Calculated properties

Sc4CoCu3 (P4/mmm) / MACE-MPA-0 (machine-learned potential) / lowest optical phonon at the zone centre (negative if imaginary) 65.89 cm⁻¹
LiVTe$_{2}$ (No. 194) / r2SCAN meta-GGA / lowest optical phonon at the zone centre (negative if imaginary) 36.15 cm⁻¹